HSE06 run on anatase TiO2 (space group I41/amd), Cu on Ti's site, charge +1, spin 2, about Cs symmetry, nucleus: O with 1 Cu at 1.97 Å and 2 Ti at 2.09 to 2.28 Å, 1.97 Å from the atom with the most spin (remark: a lower, rearranged state exists) finished: spin-up minus spin-down p occupation in the atom's PAW sphere = 0.808 electrons
HSE06 run on α-quartz SiO2 (space group P3221), As on Si's site next to N on O's site, charge -1, spin 1/2, about C1 symmetry, nucleus: O with 2 Si at 1.60 to 1.61 Å, 4.4 Å from the atom with the most spin (remark: this charge is never the stable one) finished: spin-up minus spin-down p occupation in the atom's PAW sphere = 0.004 electrons
HSE06 run on beta-Ga2O3 (space group C2/m), Mg on Ga's site next to a vacancy of O, charge 0, spin 1/2, on the O site with 3 Ga at a mean 1.91 Å and the Ga site with 6 O at a mean 2.00 Å, about C1 symmetry, nucleus: O with 3 Ga at 1.88 to 2.04 Å and 1 Mg at 2.11 Å, 4.26 Å from the atom with the most spin (remark: this charge is never the stable one) finished: spin-up minus spin-down p occupation in the atom's PAW sphere = 0.007 electrons
HSE06 run on α-alumina (space group R-3c), Si–vacancy defect pair (Si(Al)–Vac(Al)), charge +1, spin 3/2, about C3 symmetry, nucleus: O with 4 Al at 1.86 to 2.07 Å, 2.28 Å from the atom with the most spin, mean of 3 alike (remark: the ground state is unsure) finished: spin-up minus spin-down p occupation in the atom's PAW sphere = 0.134 electrons
HSE06 run on monoclinic hafnium oxide, Al–vacancy defect pair (Al(Hf)–Vac(O)), charge 0, spin 1/2, on the O site with 3 Hf at a mean 2.08 Å, about C1 symmetry, nucleus: O with 1 Al at 1.84 Å and 2 Hf at 2.04 to 2.14 Å, 4.02 Å from the atom with the most spin finished: spin-up minus spin-down p occupation in the atom's PAW sphere = 0.006 electrons
HSE06 run on ordered Hf0.5Zr0.5O2 (space group Pc), vacancy–vacancy defect pair (Vac(Hf)–Vac(O)), polar orthorhombic phase, Hf and Zr in alternate (001) planes, charge -1, spin 1/2, on the O site with 2 Hf and 1 Zr at a mean 2.11 Å, about C1 symmetry, nucleus: O with 2 Zr at 2.04 to 2.15 Å and 1 Hf at 2.07 Å, 2.72 Å from the atom with the most spin (remark: this charge is never the stable one) finished: spin-up minus spin-down p occupation in the atom's PAW sphere = 0.013 electrons
HSE06 run on wurtzite zinc oxide (space group P63mc), N–vacancy defect pair (N(O)–Vac(O)), charge 0, spin 1/2, about Cs symmetry, nucleus: O with 4 Zn at 1.95 to 1.99 Å, 1.95 Å from the atom with the most spin, mean of 2 alike (remark: this charge is never the stable one) finished: spin-up minus spin-down p occupation in the atom's PAW sphere = 0.021 electrons
HSE06 run on sinoite (disilicon dinitride oxide), C–vacancy defect pair (C(N)–Vac(N)), charge -1, spin 1/2, about C1 symmetry, nucleus: O with 2 Si at 1.62 to 1.64 Å, 1.64 Å from the atom with the most spin finished: spin-up minus spin-down p occupation in the atom's PAW sphere = 0.029 electrons